DFT results

At the rev-vdW-DF2 level, CH₃OH* dissociation to CH₂OH* + H* on O/Ir(111) with 9.7 O atoms/nm² (lateral cell area: 1.03 nm²) (remark: not checked against measurements; the layer rearranges into a higher form than its reference, and a lower one may exist; the search may have missed a lower arrangement of the layer) shows a ΔE of reaction with adsorbates at infinite separation of 0.64 eV.
According to rev-vdW-DF2//r²SCAN+rVV10, the etch step *RuO + *F → RuOF(g) (the Ru is an adatom, and takes F from the terrace) on Ru(10-10) with 1.1 F per nm² on its terrace (0.92 nm² cell) (remark: not checked against measurements; its electronic state is in doubt; r2SCAN+rVV10's magnetism here may be an artefact; the open-shell product is less sure) has a ΔE to the separated products of 6.00 eV and a desorption energy of the gas-phase product from its most stable adsorbed configuration found of 6.36 eV.
According to RPBE//rev-vdW-DF2, the surface step SiClCH₃* → CH₃* + SiCl* on silicon/titanium-terminated C54-TiSi₂(131), cell axes a < b < c (remark: not checked against measurements) has a ΔE of reaction with adsorbates at infinite separation of 0.10 eV.
At the rev-vdW-DF2 level, the reaction AlHCl2* → AlHCl* + Cl* on Al-terminated Ni2Al3(10-11) (remark: this method puts whole depositions too far uphill) shows a ΔE of reaction with adsorbates at infinite separation of -0.06 eV.